DFT results

## α-quartz SiO2 (space group P3221), Mg on Si's site next to interstitial Na, charge 0, spin 1/2, about C1 symmetry, nucleus: Na with 6 O at 2.19 to 2.46 Å, part of the defect, 2.46 Å from the atom with the most spin
PBEsol on HSE06 geometries results
²³Na nuclear quadrupole coupling constant: -5.27 MHz
site spin magnetisation (Voronoi-cell integration): -0.003 electrons